| formula | symmetry | theory | valence-band spin splitting Δv [meV] | valence-band spin-splitting coefficient α [eV Å] | spin-splitting energy ΔE (CB) [meV] | spin-splitting parameter α of the conduction band [eV Å] |
|---|---|---|---|---|---|---|
| C8H6Br2HgN4 | No. 14 | r2SCAN + spin-orbit coupling | 0.00 | 0.00 | 0.00 | 0.00 |
| Na6OBr4 | No. 167 | r2SCAN + spin-orbit coupling | 0.00 | 0.00 | 0.00 | 0.00 |
| CsLuP2Se7 | C2 | r2SCAN + spin-orbit coupling | 11 | 0.21 | 15 | 0.34 |
| Ca2Cu2ThS5 | No. 12 | r2SCAN + spin-orbit coupling | 0.00 | 0.00 | 0.00 | 0.00 |